{"compound": "ScMnPb", "space_group": "P4/nmm", "system": "on the lattice of ScMnGe", "method": "PBEsol", "remark": "doubtful", "magnetocrystalline anisotropy energy (positive for an easy axis) [meV/atom]": 0.574, "uniaxial magnetocrystalline anisotropy constant K_u (positive for easy axis) [MJ/m³]": 5.724}
{"compound": "CuFeBi", "space_group": "P4/nmm", "method": "rVV10", "remark": "doubtful", "magnetocrystalline anisotropy energy (positive for an easy axis) [meV/atom]": -0.320, "uniaxial magnetocrystalline anisotropy constant K_u (positive for easy axis) [MJ/m³]": -2.815}
{"compound": "RhNi4", "space_group": "I4/mmm, #139", "method": "PBEsol", "remark": "doubtful: the k-mesh, or the interpolation on it, may be too coarse", "magnetocrystalline anisotropy energy (positive for an easy axis) [meV/atom]": 0.012, "uniaxial magnetocrystalline anisotropy constant K_u (positive for easy axis) [MJ/m³]": 0.175}
{"compound": "Co2PtMn", "space_group": "Pmmm, #47", "method": "SOGGA", "remark": "not the ground state; doubtful", "magnetocrystalline anisotropy energy (positive for an easy axis) [meV/atom]": -0.378, "uniaxial magnetocrystalline anisotropy constant K_u (positive for easy axis) [MJ/m³]": -5.293}
{"compound": "FeCoPt", "space_group": "P63/mmc, #194", "system": "at 3 gigapascals", "method": "PBEsol", "remark": "doubtful", "magnetocrystalline anisotropy energy (positive for an easy axis) [meV/atom]": -2.745, "uniaxial magnetocrystalline anisotropy constant K_u (positive for easy axis) [MJ/m³]": -35.75}
{"compound": "CoPt2Cu", "space_group": "P4/mmm, #123", "method": "WC", "remark": "doubtful", "magnetocrystalline anisotropy energy (positive for an easy axis) [meV/atom]": 0.072, "uniaxial magnetocrystalline anisotropy constant K_u (positive for easy axis) [MJ/m³]": 0.865}
{"compound": "CoPt2Cu3", "space_group": "Pmmm", "method": "LDA", "remark": "doubtful", "magnetocrystalline anisotropy energy (positive for an easy axis) [meV/atom]": 0.029, "uniaxial magnetocrystalline anisotropy constant K_u (positive for easy axis) [MJ/m³]": 0.377}
{"compound": "RbMnSb", "space_group": "P4/nmm", "system": "on the lattice of RbMnBi", "method": "PBEsol", "remark": "doubtful", "magnetocrystalline anisotropy energy (positive for an easy axis) [meV/atom]": 0.055}
{"compound": "NbCrPt6", "space_group": "P4/mmm, #123", "method": "PBEsol", "remark": "doubtful", "magnetocrystalline anisotropy energy (positive for an easy axis) [meV/atom]": 0.163}
{"compound": "CoAg", "space_group": "R-3m", "system": "at 8 GPa", "method": "PBEsol", "remark": "doubtful", "magnetocrystalline anisotropy energy (positive for an easy axis) [meV/atom]": -0.089, "uniaxial magnetocrystalline anisotropy constant K_u (positive for easy axis) [MJ/m³]": -1.090}
{"compound": "FePt4Zn", "space_group": "P4/mmm, #123", "system": "-4.5% biaxial strain in (001), no Poisson relaxation", "method": "PBEsol", "remark": "doubtful", "magnetocrystalline anisotropy energy (positive for an easy axis) [meV/atom]": 0.784, "uniaxial magnetocrystalline anisotropy constant K_u (positive for easy axis) [MJ/m³]": 9.751}
{"compound": "MnTeS2", "space_group": "R-3m, #166", "system": "-1% equibiaxial strain in (0001)", "method": "LDA", "remark": "doubtful", "magnetocrystalline anisotropy energy (positive for an easy axis) [meV/atom]": -0.164}